Computed values

Crystal & System & Functional & Remark & min. N-Ru bond length (to surface) [angstrom] & Length of the longest bond from nitrogen to surface ruthenium [angstrom] & Length of the N-Al bond to the substrate [angstrom] & Height above the topmost non-hydrogen atom of the adsorbate-free surface [angstrom] \\
\hline
clean RuAl(110) & N atom (bonded to 2 Ru and Al of the surface) of reacted NO (split into N (on Al and Ru) and O (on Al and Ru)), adsorbed at an areal density of 1.00/nm² & r2SCAN+rVV10 & other products may be lower & 1.83 & 1.87 & 2.01 & 1.1 \\